{"compound": "PdPt2Se6", "space_group": "P-31m, #162", "system": "2D sheet, 1-layer", "method": "rev-vdW-DF2", "ionization energy [eV]": 5.78}
{"compound": "FeAu5", "space_group": "C2/m", "method": "r2SCAN", "formation energy [eV/atom]": 0.05}
{"compound": "(110)-oriented Ga2NiCa surface", "space_group": "Cmcm, #63", "system": "slab thickness = 7.4 Å", "method": "r2SCAN", "mean distance to the nearest neighbour [Å]": 2.486, "distance between the film's outermost nuclei [Å]": 5.542, "shortest distance between two atoms [Å]": 2.333}
{"compound": "YbBr2", "space_group": "Pbcn", "system": "(010) surface, 8.1 Å film", "method": "HSE06", "mean distance to the nearest neighbour [Å]": 2.843, "distance between the film's outermost nuclei [Å]": 6.616, "shortest distance between two atoms [Å]": 2.812}
{"compound": "RuLaBa2O6", "space_group": "R-3, #148", "system": "neutral interstitial cobalt (Co(i)), 30-atom host supercell", "method": "r2SCAN", "remark": "not the ground state", "largest shift of a host atom [Å]": 0.581}
{"compound": "ZrNi4Ag", "space_group": "F-43m", "system": "neutral Zr vacancy, 24-atom cell, from the pure elements", "method": "PET-OMat-S (machine-learned potential)", "formation energy [eV]": 4.68}
{"compound": "Mg3Y3CuSi2", "space_group": "P-62m", "method": "PET-OMAD-S (machine-learned potential)", "elastic constant C44 [GPa]": 67.55, "Poisson's ratio (Hill average)": 0.212, "longitudinal speed of sound in a polycrystal [km/s]": 5.661, "transverse speed of sound in a polycrystal [km/s]": 3.423, "elastic Debye temperature [K]": 410.6}
{"compound": "Bi3GaO6", "space_group": "P21/c", "method": "PBEsol", "lattice constant a [Å]": 5.512, "lattice constant b [Å]": 6.165, "lattice constant c [Å]": 9.726}
{"compound": "(0001)-oriented CmCl3 surface", "space_group": "P6_3/m, #176", "system": "slab thickness = 10.3 Å", "method": "PBEsol+U", "surface energy [J/m2]": 0.41}
{"compound": "BiCo2MgO6", "space_group": "R3, #146", "system": "neutral cobalt on the magnesium site (Co(Mg)), 40-atom host supercell", "method": "r²SCAN+rVV10", "remark": "doubtful: the run may have ended in a false, metastable or unconverged electronic or spin state", "density of states within about 0.4 eV of the Fermi level [states/eV per atom]": 0.386, "spin polarisation near the Fermi level [%]": -24.80, "net spin moment of the cell [μB]": 15.4}
{"compound": "(001)-oriented AgW surface", "space_group": "Cmme, #67", "system": "slab thickness = 9.3 Å", "method": "OFR2", "density of states within about 0.2 eV of the Fermi level [states/eV per atom]": 0.595}
{"compound": "ordered Ge0.875Si0.125", "space_group": "Pm, #6", "method": "HSE06", "calculated widest gap near the Fermi level [eV]": 0.524, "calculated gap between filled and empty levels [eV]": 0.524}
{"compound": "Co8TiZr3Sc4", "space_group": "Pm-3m, #221", "method": "r2SCAN", "remark": "doubtful", "calculated band gap [eV]": 0.00}
{"compound": "(11-20)-oriented HoKS2 surface", "space_group": "R-3m, #166", "system": "slab thickness = 4.0 Å", "method": "PBEsol", "remark": "not the ground state", "net magnetic moment [μB/atom]": 1.00}
{"compound": "RuAs3", "space_group": "P-1", "system": "(001) surface, 3.9 Å film", "method": "SevenNet-l3i5 (machine-learned potential)", "surface energy [J/m2]": 0.63}
{"compound": "pseudobrookite-type TiAl2O5", "system": "palladium-for-aluminum substitution (Pd(Al)), 25% Pd substitution", "method": "PBEsol+SOC", "net spin moment of the cell [μB]": 0.995, "largest spin moment on one atom [μB]": 0.556, "largest orbital moment on one atom, in size [μB]": 0.122}
{"compound": "(010)-oriented Cd2Cs2OSe2 surface", "space_group": "C2/m, #12", "system": "slab thickness = 10.8 Å", "method": "r2SCAN", "ionization energy [eV]": 4.61}
{"compound": "NiIrCaP2", "space_group": "I-4m2, #119", "system": "carbon-for-phosphorus substitution (C(P)), sublattice concentration 1/10", "method": "LDA", "remark": "doubtful: it includes the strain energy of another functional's geometry", "substitution energy [eV]": 2.55}
{"compound": "Ag5Pd6Mg", "space_group": "C2/m, #12", "system": "neutral palladium monovacancy (V(Pd)) (next to 6 Ag, 2 Mg and 4 Pd), 36-atom host supercell, chemical potentials taken from the elemental phases", "method": "r²SCAN+D3(BJ)", "formation energy [eV]": 1.36}
{"compound": "(110)-oriented zircon-type CrEuO4 surface", "system": "slab thickness = 10.3 Å", "method": "r2SCAN", "net magnetic moment [μB/atom]": 1.17}
{"compound": "NaB6C", "space_group": "Amm2, #38", "method": "PET-MAD-S 1.6 (machine-learned potential)", "shear modulus (Hill average) [GPa]": 176.0, "Young's modulus (Hill average) [GPa]": 401.9, "highest zone-centre vibration of the computed cell [cm⁻¹]": 1357, "Poisson's ratio (Hill average)": 0.141, "longitudinal speed of sound in a polycrystal [km/s]": 12.74, "transverse speed of sound in a polycrystal [km/s]": 8.234}
{"compound": "PtSc3C", "space_group": "Imma, #74", "system": "neutral scandium monovacancy (V(Sc)) (13-fold site), 30-atom host supercell", "method": "PBEsol", "remark": "doubtful: a label or description may not fit the structure that was computed", "density of states within about 0.4 eV of the Fermi level [states/eV per atom]": 0.769}
{"compound": "Ga2Sc5YN8", "space_group": "Cm, #8", "system": "neutral nitrogen monovacancy (V(N)) (site 8 of 8), 48-atom host supercell", "method": "r2SCAN", "mean outward shift of the defect site's first shell of neighbours [Å]": 0.097, "largest shift of a host atom [Å]": 0.114}
{"compound": "Zr3Ge2", "space_group": "P4/mbm, #127", "method": "optB88-vdW", "bulk modulus [GPa]": 120}